Simulation summary

GaFe [#123]
functional: r2SCAN meta-GGA
magnetisation μ0M in r2SCAN: 0.00 T

WCr2Se5 [#156]
functional: r2SCAN+rVV10
remark: the magnetic order is undecided
net moment: 0.75 μB/atom

V3SrK3O3H9F23 [#143]
functional: DD-r2SCANH with spin-orbit coupling
calculated band gap: 9.87 eV

arsenic tritelluride [#144]
functional: r2SCAN+rVV10
density: 5.78 g/cm³
energy above competing phases: 55 meV/atom
cohesive energy: 2.68 eV/atom
experiment: As2Te3 (C2/m): cohesive energy = 2.64 eV per atom (heats of formation); As2Te3 (monoclinic, C2/m): density = 6 g/cm³ (single crystal, 293 K)

Gd4KH3Br8 [#6]
functional: r2SCAN meta-GGA
bulk modulus: 17 GPa

In2Tl4Se5 [#14]
functional: HSE06+D3
bulk modulus in HSE06: 29 GPa
shear modulus in HSE06: 11 GPa
Young's modulus in HSE06: 30 GPa
mean sound speed: 1.34 km/s
shear modulus of the softest plane and direction: 4.9 GPa

Fe9F31 [#1]
functional: HSE06 hybrid DFT
largest atomic moment: 4.13 μB
magnetisation: 0.11 T
lead of parallel spins over the best other order: -133 meV per magnetic atom

OsSbSe [#4]
functional: r2SCAN+rVV10
density: 10.80 g/cm³
energy above competing phases: 34 meV/atom
cohesive energy: 4.91 eV/atom
experiment: OsSbSe (arsenopyrite type, P21/c): density = 10.89 g/cm³ (298 K, X-ray density)

HfSc2Si [#81]
functional: r2SCAN meta-GGA
energy of formation: -0.49 eV/atom

Cr8Zn2CuGdS16 [#160]
functional: HSE06 hybrid DFT
calculated band gap: 2.09 eV

TaZr8N9 [#139]
functional: r2SCAN meta-GGA
shear modulus: 156 GPa
Young's modulus: 392 GPa

Hg5PtPd2Te [#115]
functional: r2SCAN+rVV10
net moment: 0.00 μB/atom